| Formula | Symmetry | Theory | Remark | Result | observed |
|---|---|---|---|---|---|
| Ge, doped with 10^17 cm⁻³ Be, grown at 900 °C | - | VASP (PBEsol with hybrid band edges) | an upper limit | log10 of the compensating charge density in e/cm³ 12 | - |
| Ge, doped with 10^19.92 cm⁻³ Ga and 10^20 cm⁻³ Sn, grown at 900 °C | - | HSE (25% exact exchange in Si, 33% in Ge) defect energies with mass action | an upper limit | log10 of the compensating charge density in e/cm³ 12 | - |
| Si: silicon with 2 B added and 3 Si removed, in charge state −1, structure 745c97 | - | Our DFT code (PBEsol) | - | E − E_start -0.31 eV | - |
| pentaniobium trisilicide | I4/mcm, no. 140 | r²SCAN | - | heat of formation -0.69 eV atom⁻¹ | formation enthalpy = -485.3 kJ/mol (298 K) |